First-principles data

rev-vdW-DF2 gives the band of the symmetric Ru-C stretch of CH bonded to two C and Ru (one mode per cell) at the reacting site after the step O-H* + RuCp2 → O-Ru(C5H5)* + CpH on hydroxylated m-HfO₂(-111) surface (OH coverage: 2.3 nm⁻² terminal, 2.3 nm⁻² bridging) (1.3 nm² surface cell) (remark: such values missed their lab check in r2SCAN+rVV10; the product may have lower forms) a harmonic vibrational wavenumber ν̃ of 394 cm^-1. r2SCAN+rVV10 gives the band of the rock of CH3 bonded to O (4 modes per cell) at the reacting site after the step N-H* + Si(nPr)(OMe)3 → N-Si(nPr)(OMe)2* + MeOH on β-Si3N4(0001) with 6.0 NH2 and 6.0 NH per nm² (1.5 nm² cell) (remark: such values missed their lab check in r2SCAN+rVV10; the product may have lower forms) a harmonic vibrational frequency (intensity-weighted average) of 1199 cm^-1 and a harmonic vibrational frequency upon H-to-D isotopic substitution of 932 cm^-1. GGA-PBEsol gives the band of the O-H stretch of OH bonded to Si (one mode per cell) at the reacting site after the step O-SiMe3* + BCl3 → O-BCl2* + SiMe3Cl (earlier: SiMe3(NMe2) binds at O-H and loses NMe2 as HNMe2) on hydroxylated α-cristobalite SiO₂(101) (single silanols, 4.9 OH/nm²) (1.6 nm² surface cell) (remark: such values missed their lab check in r2SCAN+rVV10; the product may have lower forms) a harmonic vibrational wavenumber ν̃ of 3699 cm^-1. rev-vdW-DF2 gives the band of the O-H stretch of OH bonded to Al and Zn (one mode per cell) at the reacting site after the step O-AlCl2* + H2O → O-AlCl(OH)* + HCl (earlier: AlCl3 monomer binds at O-H and loses Cl as HCl) on a-InGaZnO₄ terminated by OH at an areal density of 6.9 nm⁻² (1.2 nm² surface cell) (remark: such values missed their lab check in r2SCAN+rVV10; one small patch, and a learned potential made the glass; the product may have lower forms) a harmonic vibrational wavenumber ν̃ of 3682 cm^-1. GGA-PBEsol predicts that the band of the rock of CH3 bonded to Si (the lower in wavenumber of 2 such; one mode per cell) at the reacting site after the step SiMe2(NMe2)2 → SiMe2(NMe2)* + NMe2* on adsorbate-free (0001) surface of the α polymorph of Al₂O₃ (1.4 nm² surface cell) (remark: such values missed their lab check in r2SCAN+rVV10; other bonds also changed, which the equation doesn't show; the product may have lower forms) has a harmonic vibrational wavenumber ν̃ of 737 cm^-1. GGA-PBEsol gives the band of the symmetric N-H stretch of weakly hydrogen-bonded NH2 bonded to Ga and Hf (one mode per cell) at the reacting site after the step N-H* + HfCl4 → N-HfCl3* + HCl on GaN(10-10) passivated with one NH₂ group on every outermost Ga and one H atom on every outermost N (1.0 nm² surface cell) (remark: the product may have lower forms) a harmonic vibrational wavenumber ν̃ of 3311 cm^-1. GGA-PBEsol predicts that the band of the antisymmetric Ir-O stretch of O bonded to C and Ir (mixed with the C-C stretch of CH3 bonded to C; one mode per cell) at the reacting site after the step Si-H* + Ir(acac)3 → Si-Ir(acac)2* + Hacac on H-passivated Si(100)-2×1 surface made up of H–Si–Si–H dimers (1.2 nm² surface cell) (remark: the product may have lower forms) has a harmonic vibrational wavenumber ν̃ of 465 cm^-1. GGA-PBEsol gives the band of the symmetric Ti-Cl stretch of Cl bonded to Ru and Ti (mixed with the Ti-Cl stretch of Cl bonded to two Ru and Ti; Ru-Ti stretch of Ti bonded to three Cl and Ru; one mode per cell) at the reacting site after the step TiCl4 → TiCl3* + Cl* on bare Ru(0001) (1.0 nm² cell) (remark: such values missed their lab check in r2SCAN+rVV10; the product may have lower forms) a harmonic vibrational wavenumber ν̃ of 328 cm^-1.